Compound, Symmetry, System, Theory, Remark, Result, expt.
rhombohedral K4PbP2, R-3m, -, SCAN, -, average DOS within approximately ±0.2 eV of the Fermi level 0.934 states/eV per atom, -
orthorhombic ordered Cd0.5Zn0.5P2, F222, -, PBE, -, average volume per atom 20.9 Å^3/atom, -
orthorhombic PdAg2ZnAl4, Amm2, +0.8% equibiaxial strain in (010), PET-MAD-S 1.6 (machine-learned potential), -, average volume per atom 16.0 Å^3/atom, -
ScGe2TaO6, Fm-3m, at 4 GPa, PBE, -, a 7.983 angstrom; theoretical density 6.100 g/cc; avg. NN distance r_NN 2.139 angstrom; minimum distance from Ta to its nearest neighbors 1.960 angstrom; maximum first-shell bond length around tantalum 1.960 angstrom; volume strain ε_V -2.334 %, -
trigonal ordered ZnSe0.75Te0.25, P3m1, -, PBE, -, theoretical electronic band gap 0.47 eV, -
monoclinic Co3NiCu2, Cm, -, PBE, -, average volume per atom 11.3 Å^3/atom, -
8H-ZnS, -, -4.5% equibiaxial strain in (0001), PBEsol, -, lowest q = 0 optical phonon frequency ν_opt (minus sign if imaginary) 27.84 cm⁻¹; mean clamped-ion dielectric constant 6.143; n_∞ (orientational average) 2.478; refractive index difference n_e − n_o 0.099, "unstrained ZnS (phase not stated): electronic permittivity = 5.2 (optical dielectric constant), refractive index = 2.356 (298 K); unstrained ZnS (wurtzite, P63mc): size of the birefringence = 0.02"
GeS, -, free-standing 2D crystal, SevenNet-0 (machine-learned potential), doubtful: it relaxed to a cell whose proportions differ from the given one's by over 8%, lowest q = 0 optical phonon frequency ν_opt (minus sign if imaginary) 59.07 cm⁻¹, -